Task: estimate the ωB97X-D3(BJ) result for gaseous Rh(NMe2) (name: (dimethylamido)rhodium).
Answer: Hirshfeld charge of the rhodium atom 0.17 e, sum of Hirshfeld atomic charges in the dimethylamido ligand -0.17 e, Hirshfeld spin on Rh 1.61 and Hirshfeld ρ_spin(NMe₂) 0.39

Task: estimate the ωB97X-D3(BJ) result for gaseous Rh(chd)⁺ (singlet, cation of: (1,3-cyclohexadiene)rhodium).
Answer: Hirshfeld charge of the rhodium atom 0.55 e and Hirshfeld charge on the 1,3-cyclohexadiene ligand 0.45 e